Computed values

Q: What does r²SCAN give for CrFe$_{2}$Pd$_{9}$ in P4/mmm?
A: The heat of formation is -0.1 eV/atom.

Task: estimate the r²SCAN result for Hf$_{3}$Ni$_{8}$Ga in R3m.
Answer: PDOS(E$_{F}$) of hafnium 5d orbitals per eV per atom of Hf 0.43, PDOS(E$_{F}$) of nickel 3d orbitals per eV per atom of Ni 0.60, PDOS(E$_{F}$) of gallium 4s orbitals per eV per atom of Ga 0.051 and PDOS(E$_{F}$) of gallium 4p orbitals per eV per atom of Ga 0.40